{"formula": "Si3C", "sg": "P-6m2, no. 187", "case": "(11-20) surface, 5.1-Å-thick slab", "xc": "r2SCAN", "WF [eV]": 5.12}
{"formula": "FrLi2P", "sg": "Pmmn, no. 59", "xc": "PBEsol", "remark": "doubtful", "direction-averaged hole mass mh (harmonic mean) [m_e]": 0.464}
{"formula": "ordered CdS0.4Se0.6", "sg": "C2, no. 5", "xc": "sX-LDA", "theoretical lowest direct bandgap [eV]": 1.373}
{"formula": "MgAg6Al", "sg": "P-6m2, no. 187", "case": "neutral N_i center, calculated in a cell of 24 atoms", "xc": "HSE06", "DOS within ~0.4 eV of EF [states/eV per atom]": 0.232}